## Pb$_{3}$SnSSe$_{3}$(010) surface in Cm, 4.2-Å-thick slab
HSE12+SOC results
calculated E$_{g}$: 1.99 eV

## CaNiPd$_{3}$Ga$_{6}$ in P-6m2
HSE06 results
heat of formation: -0.65 eV/atom

## M-YNbO$_{4}$, Te dopant on a Nb site (TeNb), 1 of 8 replaced
r2SCAN+D3(BJ) results
substitutional energy: 7.65 eV

## AlB2-type YB$_{2}$ in P6/mmm, In dopant on an Y site (InY), 1 of 8 replaced
LDA (VWN) results
average DOS within approximately ±0.4 eV of the Fermi level: 0.318 states/eV per atom